Computed values

With LDA, we obtain for a (11$\bar{2}$0) slab of CaYS$_2$ [P6$_3$/mmc] (9.7 Å thick film) (remark: doubtful: it includes the strain energy of another functional's geometry) a surface formation energy of 1.18 J m⁻².
Calculations on a (010) slab of KCl$_2$ [C2/m] (6.5 Å thick film) with TPSS (remark: doubtful: it includes the strain energy of another functional's geometry) yield a surface formation energy of 0.26 J m⁻².
With LDA, we obtain for the (100) surface of KGeNO [Pca21] (11.5 Å film) (remark: doubtful: it includes the strain energy of another functional's geometry) a surface formation energy of 1.01 J m⁻².
Calculations on a (001) slab of Au$_8$Cu [I4/mmm] (5.9 Å thick film) with MACE-MPA-0 (machine-learned potential) yield a surface formation energy of 0.90 J m⁻².
Calculations on a (001) slab of Nb$_6$Mo$_5$Rh [Immm] (13.5 Å thick film) with PET-OMat-S (machine-learned potential) yield a surface formation energy of 2.69 J m⁻².
Calculations on a (11$\bar{2}$0) slab of ordered Zr$_{0.5}$Ti$_{0.5}$B$_2$ [P6/mmm] (7.7 Å thick film) with HSE12s (remark: doubtful: it includes the strain energy of another functional's geometry) yield a surface formation energy of 4.06 J m⁻².
Calculations on the (100) surface of NaHgPS4 [I-4] (15.9 Å film) with PET-OMat-S (machine-learned potential) (remark: doubtful: the cells may differ in a second way, such as a distortion that only some of them made, so their differences needn't come from the stated change) yield a surface formation energy of 0.08 J m⁻².
Calculations on a (101) slab of Ba$_4$CaZn [P4/mmm] (8.0 Å thick film) with PBEsol yield a surface formation energy of 0.48 J m⁻².
With HSE06, we obtain for a (110) slab of Ti$_2$Ni [Cmcm] (8.5 Å thick film) (remark: doubtful: it includes the strain energy of another functional's geometry) a surface formation energy of 2.29 J m⁻².
Calculations on a (100) slab of Ti$_2$Ni$_2$Al [P4/mbm] (6.7 Å thick film) with PBEsol yield a surface formation energy of 2.53 J m⁻².
With PET-OMAD-S (machine-learned potential), we obtain for a (111) slab of Hf$_2$Rh$_6$C [Fm$\bar{3}$m] (18.3 Å thick film) a surface formation energy of 2.17 J m⁻².
With LDA, we obtain for a (100) slab of Si$_4$C$_3$Ge [Pmn2$_1$] (8.0 Å thick film) (remark: doubtful: it includes the strain energy of another functional's geometry) a surface formation energy of 1.65 J m⁻².